SiC [P6_3mc], tin–vacancy pair moving on the silicon sublattice, 4H, q=-2, unpaired electrons: 2 by HSE06 → migration barrier (within the (0 0 1) plane) 2.95 eV, top of the highest hop in which the guest moves 1.86 eV
Si3N4, Pd migration by the interstitial mechanism, β-phase, charge 0 by HSE06 (remark: this method missed its lab check) → migration barrier (along [0 0 1]) 0.24 eV
ZnO, beryllium–vacancy pair moving on the zinc sublattice, wurtzite, q=-2 by HSE06 (remark: this method missed its lab check) → migration barrier (in all three dimensions) 1.65 eV
Al2O3 [C2/m], palladium interstitial migration, θ-phase, q=0 by HSE06 → migration barrier (along [0 1 0]) 0.27 eV